{"compound": "Nb4Ni5Sn5", "space_group": "I-4", "method": "the study of doping limits (r2SCAN, against HSE06's band edges)", "n-type doping limit below the conduction band minimum [eV]": -0.66, "p-type doping limit relative to the valence band maximum [eV]": 0.44}
{"compound": "Bi2S3", "space_group": "Pnma", "system": "interstitial S", "method": "r2SCAN+rVV10, against HSE06's band edges", "depth of the donor charge transition level from the CBM [eV]": 1.16, "acceptor CTL w.r.t. VBM [eV]": 1.66, "deepest defect transition level, from the nearer of the VBM and CBM [eV]": 0.82}
{"compound": "alpha-O8V2Zn3", "method": "DFT-HSE06", "E_f [eV/atom]": -2.0}
{"compound": "HfPtZn", "space_group": "Cmcm", "method": "DFT-PBEsol", "rigidity modulus [GPa]": 60, "elastic modulus [GPa]": 161}
{"compound": "CaIrSn2", "space_group": "Cmcm", "method": "DFT-r2SCAN", "volume per atom [Å^3/atom]": 22}
{"compound": "Cd3MgSe4", "space_group": "P-43m", "system": "gap: HSE06, wavelength: 589, thickness: 500", "method": "r2SCAN+rVV10", "calculated Kane energy EP of the lowest direct interband transition [eV]": 10.19}
{"compound": "Ac3Rh2", "space_group": "R-3c", "method": "DFT-r2SCAN", "rigidity modulus [GPa]": 19, "elastic modulus [GPa]": 50}
{"compound": "NdNi2Sn2", "space_group": "P4/nmm", "system": "(103) surface, no spin", "method": "DFT-r2SCAN", "surface energy σ [J m⁻²]": 1.2}